First-principles data

Sr2RuO5 (No. 64); r²SCAN; total magnetic moment per atom 0.00 μ_B/atom
CdAl3Sb5 (No. 4); r²SCAN; total magnetic moment per atom 0.00 μ_B/atom
CoNi2Zn2P2S2 (No. 1); r2SCAN+rVV10 (remark: the magnetic order is undecided); total magnetic moment per atom 0.01 μ_B/atom
ScTiOsO6 (No. 102); r2SCAN+U; total magnetic moment per atom 0.00 μ_B/atom